Simulation summary

Crystal, Space group, Functional, Remark, Result
film of InAs (110) on Gd₂O₃ (110), -, r2SCAN+rVV10 with HSE06 band edges, 4f levels left out, ΔE_v (InAs relative to Gd₂O₃) 2.28 eV; ΔE_c (InAs relative to Gd₂O₃) -2.82 eV
rhombohedral Cd₄TeS₃, R3m, "HSE06 with spin-orbit coupling where it matters, at 300 K", -, "m*_DOS,h (HSE06) 0.73 m_0"
TiRu (110)/AlInAs₂ (100) [zincblende (110)] interface, -, r2SCAN+rVV10, this method failed a lab check: work of separation, interface separation energy 2.72 J m-2
R-3m KErS2(10-14) on Fd-3m Ge(110), -, r2SCAN+rVV10, -, interface separation energy 0.595 J m-2; shortest interfacial contact distance 2.45 Å; interface dipole potential step ΔV -1.45 eV